Within r²SCAN, Cd4STe3 [Cm] is found to have a cell volume per atom of 33 Å^3/atom.

Ti4VGe3 [I4/mcm] was studied in r²SCAN, where its cell volume per atom equals 15 Å^3/atom.

LiYI4 [P2/m] was studied in PET-MAD-S 1.6+D3(BJ) (machine-learned potential), where its cell volume per atom equals 36 Å^3/atom.

Within r2SCAN+D4, Mg3SSe2 [Immm] is found to have a cell volume per atom of 19 Å^3/atom.

Y3Ru2In [P4/mmm] was studied in PBEsol, where its cell volume per atom equals 21 Å^3/atom.

Within PBEsol, NiZnAl4 [I41/amd] is found to have a cell volume per atom of 16 Å^3/atom.

ScBi3O6 [P21/c] was studied in r2SCAN+rVV10, where its cell volume per atom equals 14 Å^3/atom.

Within r²SCAN, Mn2Fe2Co [Cm] is found to have a cell volume per atom of 10 Å^3/atom.